Formula  Symmetry  Method  Remark  Result
NbTeI₃  P2/c  r²SCAN+D4  -  ΔE for I(s) release 0.38 eV atom⁻¹
BaSr3SbI5  P2/m  r²SCAN+rVV10  the crystal is unstable  ΔE for I(s) release 2.77 eV atom⁻¹
In₂HfI₆  P2₁/c  r²SCAN+rVV10  -  ΔE for I(s) release 1.09 eV atom⁻¹; mass fraction released as I in the first step 56.4 %
SbTeI  C2/m  r²SCAN+D4  -  ΔE for I(s) release 0.57 eV atom⁻¹
BaSrI3  Cmc21  r²SCAN+rVV10  the crystal is unstable  ΔE for I(s) release 2.76 eV atom⁻¹
Mg₂ThI₆  P3m1  r²SCAN+rVV10  -  ΔE for I(s) release 1.82 eV atom⁻¹; mass fraction released as I in the first step 48.7 %